Simulation summary

Formula; Case; Functional; Remark; Result
a-SiO₂ slab with 4.1 surface OH per nm²; B2H6 adsorbed, lateral cell area: 1.45 nm²; r²SCAN+rVV10; "one patch of a glass that a learned potential made; the slab has a lower form"; "minimum interatomic distance between B of the adsorbed molecule and H of the substrate surface 2.43 Å; adsorbate net charge from Bader analysis 0.02 e"
Si(100)-(2×1), with one H on each dimer atom; BCl3 adsorbed, 1.18 nm² cell; r²SCAN+rVV10; -; minimum interatomic distance between B of the adsorbed molecule and H of the substrate surface 2.55 Å